{"formula": "CsICl2", "sg": "R-3m", "case": "holes", "xc": "HSE06 + spin-orbit coupling", "Seebeck coefficient at 900 K (doping 1e+18 per cm³) [μV/K]": 794, "Seebeck coefficient at 900 K (doping 1e+19 per cm³) [μV/K]": 595, "Seebeck coefficient at 900 K (doping 1e+20 per cm³) [μV/K]": 397, "Seebeck coefficient at 900 K (doping 1e+21 per cm³) [μV/K]": 199}
{"formula": "CuN₂O₆", "sg": "#31", "xc": "r2SCAN and HSE06", "remark": "signs depend on the cell's orientation", "piezoelectric stress coefficient (e15) [C/m²]": 0.02, "piezoelectric stress coefficient (e24) [C/m²]": -0.10, "piezoelectric stress coefficient (e31) [C/m²]": 0.01, "piezoelectric stress coefficient (e32) [C/m²]": -0.20, "piezoelectric stress coefficient (e33) [C/m²]": -0.08}